compound & case & functional & remark & result \\
\hline
Si3≡Si• dangling bond near the Al$_2$O$_3$/Si(001) interface & 0.9 Å into the Si from interface 1, the upper (001) face of Si against Al2O3, total charge 0, reaction: Si-H + H′2 → Si-H′ + HH′ & r2SCAN meta-GGA & one path at one site in one model; the same calculation in HSE06 missed its lab check & energy of the reaction's starting structure, taking the isolated uncharged passivated site plus H$_2$ in vacuum as zero 0.31 eV; final-state energy minus the summed energies of the separate neutral passivated site and gas-phase H$_2$ molecule 0.31 eV \\
the gas-phase dissociation GeMe3(NEt2)⁺ → GeMe3⁺ + NEt2 & - & ωB97M-V//ωB97X-D3(BJ) & not checked against measurements & ΔE of dissociation at 0 K 2.34 eV \\
Ga$_2$O$_3$ with an amorphous structure & O atom (neighbours Ga at 1.82 Å (which has 4 O), Ga at 1.98 Å (5 O), Ga at 2.00 Å (5 O)), pristine, quenched model 4, 1 eV broadening, energies calibrated against the measured ZnO peak & r2SCAN with a full core hole & such values missed their lab check; a learned potential made the glass & leading-edge position of the O K-edge XAS at σ$_{abs}$ = 0.25 Mb 532.26 eV; centre of gravity of the oxygen K-edge X-ray absorption spectrum over 528–548 eV 539.03 eV; energy position of peak 1 of 4 in the O K-edge X-ray absorption near-edge structure 533.7 eV; hν at the 2nd of 4 O K-edge absorption maxima 537.0 eV; energy position of peak 3 of 4 in the O K-edge absorption spectrum 540.9 eV; X-ray absorption peak energy E$_p$ (O K edge, 4th of 4 peaks) 546.4 eV \\
α-cristobalite SiO2(101) with 4.9 single silanols per nm² & reaction O-SiMe2(NMe2)* + OH → O-SiMe2(NMeCH2)* + H2O (hydrogen abstraction by a radical; following O-H* + SiMe2(NMe2)2 → O-SiMe2(NMe2)* + HNMe2; the grafted Si is bonded to one O of the surface), 1.63 nm² cell & RPBE//r2SCAN+rVV10 & not checked against measurements; no saddle was found & E$_a$,overall incl. desorption (largest energy increase from any state to a later one) 0.13 eV \\
a-HfO$_2$-coated MoS$_2$ monolayer & model's 9 O atoms bonded to two Hf in the amorphous HfO2 in a stack & PBEsol on HSE06+D3(BJ) geometries & atoms' shifts narrowly missed their lab check; one small model of the interface & avg. initial-state O 1s CLS vs. mean BE in the a-HfO$_2$ interior -0.53 eV; min. initial-state O 1s CLS (vs. a-HfO$_2$ interior average) -0.70 eV; max. initial-state O 1s BE shift (vs. mean BE inside the a-HfO$_2$) -0.31 eV \\
gas-phase reaction CH3C(CH3)C(CH3)CH3 → dmbd + H2 & dmbd: 2,3-dimethylbutadiene & rev-vdW-DF2//PBE0-D3(BJ) & the same calculation in ωB97M-V missed its lab check on main-group barriers & ΔH‡(298 K), single step 218.2 kJ/mol \\
monoclinic polymorph of ZrO$_2$ (space group P21/c) & coherent with the (111) plane of the polar phase at +3% biaxial strain, in its own most stable orientation & HSE06 on r2SCAN+rVV10 geometries & not checked against measurements & calculated VBM–CBM gap 5.48 eV \\
Mo(110)-(2×1) with 0.5 ML of O in threefold hollow sites & Cl atom (in ClH2Si; bonded to Si) of reacted SiH2Cl2 (split into ClH2Si (on O) and Cl (on Mo)), areal coverage of 0.89 per square nanometer & PBEsol ΔSCF on r2SCAN+rVV10 geometries & its lab check passed, but had no case like this; other products may be lower & Cl 2p3/2 binding energy (referenced to the Fermi level, calibrated to one measured line) 199.98 eV \\